DFT results

Cd2SeTe in P-4m2 | Stillinger-Weber (force field) | volume 30.7 Å³/atom